{"formula": "NbZrW2C4", "sg": "P-1", "xc": "DFT-PBEsol", "average volume per atom [Å³/atom]": 11}
{"formula": "orthorhombic zirconium titanate", "sg": "No. 47", "case": "uniaxial strain ε = +1.2% along [010]", "xc": "rigid-ion Morse (force field)", "average volume per atom [Å³/atom]": 12}